When B2 NiTi in Pm-3m, #221 is calculated with PW91, the calculated electronic band gap is 0.0 eV. When it is measured, the band gap is 0 eV (austenite, metallic, no gap).
We ran HSE on a freestanding sheet of CrSnTe3 (remark: doubtful: the step to a band edge, which was taken from another method's bands, may not hold here) and found that its calculated electronic band gap is 0.8 eV.
When trigonal LiBSe2 in P3m1, #156 (on the lattice of LiBS2) is calculated with WC, the calculated electronic band gap is 0.0 eV.
When monoclinic ZrWS2Te2 in Pm, #6 (+2.4% uniaxial strain along [010]) is calculated with r²SCAN+rVV10, the calculated electronic band gap is 0.0 eV.
We ran GGA-PBEsol on monoclinic NiPd2AuSi4 in Pm, #6 and found that its calculated electronic band gap is 0.0 eV.
When BaSrZr2O6 in P4/mmm is calculated with HSEsol, the calculated electronic band gap is 4.7 eV.
We ran revPBE on MoTi7N8 in P2/m and found that its calculated electronic band gap is 0.0 eV.
When trigonal GaIn3Se2S2 in P3m1, #156 (+1.5% biaxial strain in the (0001) plane) is calculated with PBE0@PBE, the calculated electronic band gap is 1.2 eV.
When SnF2 in P42/mnm is calculated with HSE06@PBE, the calculated electronic band gap is 3.5 eV.
We ran PBE+D3(BJ) on β-tridymite SiO2 in P63/mmc and found that its calculated electronic band gap is 5.4 eV. Experiment gives SiO2 (phase not stated) a band gap of 9.0 eV (300 K).
We ran HSE06@PBE on CsGeI3 in R3m (+1% biaxial strain in the (11-20) plane) and found that its calculated electronic band gap is 1.1 eV. In experiments on unstrained CsGeI3 (R3m), the band gap is 1.6 eV.
We ran HSE06@PBE on trigonal AlGa5N6 in P31m, #157 (-2% uniaxial strain along [11-20]) and found that its calculated electronic band gap is 3.3 eV.